Simulation summary

Calculations on ScHfRuCo in F-43m with r²SCAN+rVV10 yield a formation energy of -0.55 eV/atom.
With MACE-MPA-0+D3(BJ) (machine-learned potential), we obtain for Hf2TiS4Se2 in P-3m1 a formation energy of -1.46 eV/atom.
Calculations on RuRh₄Al₅ in P4/mmm with HSE06 (remark: doubtful: it includes the strain energy of another functional's geometry) yield a formation energy of -1.29 eV/atom.
Calculations on Ba₂Ag₂Cu₂SeS₃ in Cm with r2SCAN yield a formation energy of -1.07 eV/atom.
With SevenNet-0 (machine-learned potential), we obtain for Ta₄Nb₄Pb in Imm2 a formation energy of 0.08 eV/atom.
With LDA, we obtain for Sc₃CoIn₂ in P4/mmm (remark: doubtful: it includes the strain energy of another functional's geometry) a formation energy of -0.47 eV/atom.
With PBEsol+D3(BJ), we obtain for Rb₂HOCl in P2₁/m (remark: doubtful: it includes the strain energy of another functional's geometry) a formation energy of -1.68 eV/atom.
Calculations on Ru₄Rh₃Ni in P-6m2 with HSE06 (remark: doubtful: it includes the strain energy of another functional's geometry) yield a formation energy of 0.06 eV/atom.
With HSE06+D3(BJ), we obtain for Mo₂Re₂S₅TeSe₂ in Pm a formation energy of -0.60 eV/atom.
With optPBE-vdW, we obtain for Sc5Pd4Zn in P4/mmm (remark: doubtful: it includes the strain energy of another functional's geometry) a formation energy of -0.81 eV/atom.
With PET-OMat-S (machine-learned potential), we obtain for TiNb2Mn3 in P4/mmm a formation energy of -0.21 eV/atom.
With MACE-MPA-0 (machine-learned potential), we obtain for Ag₃SiTe₄ in I-42m a formation energy of -0.11 eV/atom.
With MACE-MPA-0 (machine-learned potential), we obtain for Nb5Mo4Cu in P4/mmm a formation energy of -0.06 eV/atom.
Calculations on Cd₄MgS₃TeSe in Cm with r2SCAN yield a formation energy of -0.85 eV/atom.
Calculations on LaBi₂Sb₂ in Cmcm with mBEEF (remark: doubtful: it includes the strain energy of another functional's geometry) yield a formation energy of -0.48 eV/atom.
With mBEEF, we obtain for Sc₃In₂Ga₂N₇ in R3m (remark: doubtful: it includes the strain energy of another functional's geometry) a formation energy of -0.82 eV/atom.
With r²SCAN+rVV10, we obtain for Zr₃TiFe₄H₄ in Fmm2 (remark: doubtful) a formation energy of -0.24 eV/atom.
With HSE06+D3(BJ), we obtain for ZrNb₂MoS₈ in Pmm2 a formation energy of -1.26 eV/atom.
With r2SCAN, we obtain for V₂CoNi₂Si₄ in I4mm a formation energy of -0.19 eV/atom.
Calculations on Ti₂Pt₂Co₃Cu in Pm with PBEsol yield a formation energy of -0.45 eV/atom.
Calculations on AgCuTl2Cl6 in I4/mmm with optPBE-vdW (remark: doubtful: it includes the strain energy of another functional's geometry) yield a formation energy of -0.90 eV/atom.
With HSE06, we obtain for LuLi2Ag3 in P-3m1 a formation energy of -0.17 eV/atom.
Calculations on Co2CuSn4 in R-3m with PBEsol yield a formation energy of -0.09 eV/atom.
Calculations on Nb₄Ru₅Co in C2/m with PET-OMat-S (machine-learned potential) yield a formation energy of -0.17 eV/atom.
With PET-OMat-S (machine-learned potential), we obtain for OsIn₃ in P4₂/mnm a formation energy of 0.02 eV/atom.
With PET-OMAD-S (machine-learned potential), we obtain for TaNbS₄ in I4₁md a formation energy of -0.97 eV/atom.
Calculations on a nanosheet of copper(I) telluride in Cmcm (1-layer) with HSE06+D3(BJ) (remark: doubtful: it includes the strain energy of another functional's geometry) yield a formation energy of 0.18 eV/atom.
With HSE06, we obtain for Ta₃Ru₃GeSi₂ in P-62m (remark: doubtful: it includes the strain energy of another functional's geometry) a formation energy of -0.69 eV/atom.
Calculations on Sc2LiAgHf2Se8 in Imm2 with r2SCAN yield a formation energy of -1.56 eV/atom.
Calculations on Cs₄RbCuSb₂ in R-3m with TPSS (remark: doubtful: it includes the strain energy of another functional's geometry) yield a formation energy of -0.33 eV/atom.
Calculations on Pt₂Pd₄In in C2/m with HSE06 (remark: doubtful: it includes the strain energy of another functional's geometry) yield a formation energy of -0.39 eV/atom.
With r2SCAN, we obtain for HfWSi in Pnma a formation energy of -0.66 eV/atom.